Task: estimate the r²SCAN+U result for Ca2FeNbO6 [P21/c, #14].
Answer: shear modulus G 93.2 GPa, E-modulus 237 GPa, Poisson's ratio (μ) 0.27, theoretical density 4.61 g/cm^3, incompressibility K 174 GPa and elastic anisotropy (universal index) 0.04

Q: What does DFT-r2SCAN give for Ag2MoO5 [C2/c]?
A: The principal EFG component Vzz at the Mo site is -3.89 ×10²¹ V/m², the EFG asymmetry parameter η at the Mo site is 0.86, the modulus of the molybdenum nuclear quadrupole coupling e²Qq/h is 2.07 MHz and the highest-frequency Mo NQR line is 0.560 MHz.

Task: estimate the DFT-r2SCAN result for Ba5Sr12Ca [Cmmm].
Answer: elastic stiffness constant C11 14.7 GPa, elastic stiffness constant C12 8.6 GPa, elastic stiffness constant C13 10.3 GPa, elastic stiffness constant C22 24.0 GPa, elastic stiffness constant C23 1.2 GPa and elastic stiffness constant C33 21.8 GPa

Task: estimate the r²SCAN+rVV10 result for Cs2TcBr2Cl4 [C2/m, #12].
Answer: VB1–VB2 splitting in the spin channel of the VBM 0.00 eV

Task: estimate the DFT-r2SCAN result for Sc3AuO [I4/mcm, #140].
Answer: elastic stiffness constant C11 208 GPa, elastic stiffness constant C12 61.2 GPa, elastic stiffness constant C13 83.8 GPa, elastic stiffness constant C33 219 GPa, elastic stiffness constant C44 75.8 GPa and elastic stiffness constant C66 74.4 GPa

Task: estimate the r²SCAN+rVV10 result for C10H8ClCuN2S [P-1, #2].
Answer: elastic stiffness constant C24 2.4 GPa, elastic stiffness constant C25 4.3 GPa, elastic stiffness constant C26 5.4 GPa, elastic stiffness constant C34 -4.3 GPa, elastic stiffness constant C35 0.3 GPa and elastic stiffness constant C36 -1.2 GPa

Task: estimate the DFT-r2SCAN result for Ca2AgIn8 [P4/mmm, #123].
Answer: maximum ρλ over the transport axes 15.3 ×10⁻¹⁶ Ω m²

Task: estimate the DFT-r2SCAN result for ZrNiAs [P-6m2].
Answer: modulus of the nickel nuclear quadrupole coupling e²Qq/h 7.67 MHz, highest-frequency Ni NQR line 3.83 MHz, principal EFG component Vzz at the As site 0.16 ×10²¹ V/m², EFG asymmetry parameter η at the As site 0.00, modulus of the arsenic nuclear quadrupole coupling e²Qq/h 1.22 MHz and highest-frequency As NQR line 0.611 MHz

Q: What does r²SCAN+rVV10 give for Bi14PdBr16 [P-1]?
A: The mean Bader effective charge QB of Bi is 0.70 e, the mean Bader effective charge QB of Pd is -0.62 e and the mean Bader effective charge QB of Br is -0.57 e.

Task: estimate the DFT-HSE06 result for HfS2 [P21/m].
Answer: computed bandgap energy 2.0 eV
Experimentally, HfS2 (P-3m1) has a band gap of 1.96 eV (indirect).

Task: estimate the DFT-r2SCAN result for CrZn6 [Fm-3m, #225].
Answer: imaginary part of the dielectric constant due to interband transitions at 3 eV 17 and imaginary part of the dielectric constant due to interband transitions at 5 eV 7.2

Task: estimate the r²SCAN+rVV10 result for MgGe2Te3 [Immm].
Answer: Bader volume averaged over Mg sites 7.0 Å^3, Bader volume averaged over Ge sites 19.8 Å^3 and Bader volume averaged over Te sites 37.0 Å^3

Q: What does DFT-r2SCAN give for Ca5Ag2Au [I4/mcm, #140]?
A: The unscreened Drude plasma energy is 3.23 eV, the lowest unscreened intraband plasma energy over electric-field directions is 2.99 eV, the lowest plasmon energy is 4.01 eV, the width of the transparent region above the plasmon frequency is 0.00 eV, the plasmonic figure of merit −ε′/ε″ at 633 nm is 1.4 and the solar absorptance of an opaque sample is 28 %.

Q: What does DFT-r2SCAN give for Nb2Co3Ir3 [Pm, #6]?
A: The elastic stiffness constant C44 is 119 GPa, the elastic stiffness constant C55 is 126 GPa, the elastic stiffness constant C66 is 110 GPa, the elastic stiffness constant C15 is 3.4 GPa, the elastic stiffness constant C25 is 15.4 GPa and the elastic stiffness constant C35 is -15.1 GPa.

Task: estimate the DFT-r2SCAN result for Na2In [C2221].
Answer: In 5s projected DOS at the Fermi level (states/eV per In atom) 0.016 and In 5p projected DOS at the Fermi level (states/eV per In atom) 0.15

Task: estimate the DFT-r2SCAN result for Ca3SnS4 [P4/mmm, #123].
Answer: average electron effective mass 0.16 m0